When In7PAs6 in R3m (+2% uniaxial strain along [11-20]) is calculated with SevenNet-0+D3(BJ) (machine-learned potential), the V/N is 28.1 Å³ per atom.
When In₂Al₂As₃Sb in Amm2, #38 is calculated with DFT (PBEsol), the heat of formation is -0.23 eV per atom.
Measurements on unstrained NbSi2 (phase not stated) find a band gap of 0 eV (metallic, no gap). We ran PBEsol+DMFT on NbSi₂ in Cmcm, #63 (-1.2% (001) biaxial strain) and found that its calculated energy band gap is 0.00 eV.
When Ba₂CaSe₃ in P-3m1, #164 is calculated with SevenNet-l3i5 (machine-learned potential) (remark: without LO-TO splitting), the highest Γ-point phonon frequency is 189 cm⁻¹.
We ran DFT (PBEsol) on Zn4SSe2Te in I-42m (-2% uniaxial strain along [001]) and found that its strain energy per atom is 1.353 meV/atom and its uniaxial normal stress (compression negative) is -0.928 GPa.
When Y₂TeH₄ in R-3m, #166 (fixed La₂TeH₄ cell) is calculated with hybrid DFT (HSE06), the calculated Eg (direct) is 2.262 eV.
We ran PET-MAD-S 1.6 (machine-learned potential) on SrPd₂P₄ in I4/mmm, #139 and found that its heat of formation is -0.69 eV per atom.
When InSn in P4/mmm, #123 is calculated with DFT (PBEsol) (remark: without LO-TO splitting), the highest Γ-point phonon frequency is 96 cm⁻¹.